First-principles data

Calculations on a hexagonal wurtzite AlN(0001) slab between the C-terminated (111) surfaces of two TiC electrodes shorted together (NaCl-type TiC strained onto a film of 8 cation planes, sharp-interface monodomain model, first plane at the tail of the polarization vector) with r2SCAN+rVV10 (remark: not checked against measurements) yield a Bader charge averaged over the cations in cation plane 7 of 2.40 e and a Bader charge averaged over the cations in cation plane 8 of 2.38 e.
Calculations on monoclinic Hf0.5Zr0.5O2, space group P21/c, doped with chromium (6.25% of cation sites) and containing 1.56% compensating oxygen vacancies (fully relaxed, single Hf15Zr15Cr2O63 SQS) with r2SCAN (remark: not checked against measurements) yield a smallest pseudocubic lattice constant of 5.129 angstrom, a second-longest pseudocubic lattice parameter of 5.171 angstrom and a longest pseudocubic lattice constant of 5.319 angstrom.
Calculations on 1.5×10²¹ cm⁻³ As-doped Si3Ge (P-4m2 host, Si-site dopant fraction 4.17%) (ordered alloy, periodic array of neutral dopants, site beside 2 Si and 2 Ge, at the undoped r2SCAN lattice, site symmetry mm2, no spin-orbit coupling) with HSE06 on r2SCAN geometries (remark: this method missed its lab check; another form is close in energy, and other methods may prefer it) yield a theoretical E_g(doped) − E_g(undoped), taken between host-like band edges of -0.013 eV.
With PBEsol (partly with r2SCAN force constants) + T-matrix and Boltzmann transport, we obtain for interstitial Li in beta-Ga2O3 (C2/m) (charge +1, no free-carrier scattering, averaged over directions) (remark: the same calculation in r2SCAN missed its lab check on dopants that give free carriers; the defect's scattering is probably a little low) a concentration of defects at which the phonon thermal conductivity at room temperature falls by 10% of 7.1e+19 cm^-3.
With transition-state theory with Eckart tunneling on ωB97M-V//ωB97X-D3(BJ), we obtain for the gas-phase reaction RuO4 + HOSiH2OSiH2OH → RuO3(OSiH2OSiH2OH)(OH) (path: proton relay through the neighboring OH; second reactant: a molecular model of a pair of neighbouring silanols; surface modeled: silica) (remark: not checked against measurements; the direct proton transfer may be lower) a common logarithm of the high-pressure limiting rate coefficient in cm³ molecule⁻¹ s⁻¹ at 100 °C of -34.3, a common logarithm of the high-pressure limiting rate coefficient in cm³ molecule⁻¹ s⁻¹ at 200 °C of -30.4, a common logarithm of the high-pressure limiting rate coefficient in cm³ molecule⁻¹ s⁻¹ at 300 °C of -27.9 and a common logarithm of the high-pressure limiting rate coefficient in cm³ molecule⁻¹ s⁻¹ at 400 °C of -26.1.
With ωB97X-D3(BJ), we obtain for gaseous MoO2Cl(OtBu)⁻ (doublet, anion of: (tert-butoxo)chlorodioxomolybdenum) a max. bond angle O-Mo-O of 117 °.
With scalar-relativistic r2SCAN, we obtain for an isolated pair of neutral Y and Pd atoms (lowest electronic state found) a highest occupied molecular orbital energy at a separation of 0.3 Å of -4.18 eV, a highest occupied molecular orbital energy at a separation of 0.35 Å of -3.20 eV, a highest occupied molecular orbital energy at a separation of 0.4 Å of -2.95 eV, a highest occupied molecular orbital energy at a separation of 0.45 Å of -3.11 eV, a highest occupied molecular orbital energy at a separation of 0.5 Å of -3.67 eV and a highest occupied molecular orbital energy at a separation of 0.6 Å of -3.36 eV.
With CCSD(T)//ωB97X-D3(BJ), we obtain for the gas-phase dissociative ionization e⁻ + C2HF3 → CHF=CF⁺ + F + 2 e⁻ (parent molecule: trifluoroethylene) (remark: a ground state's spin is unsure) a 0 K thermochemical threshold energy of 15.28 eV.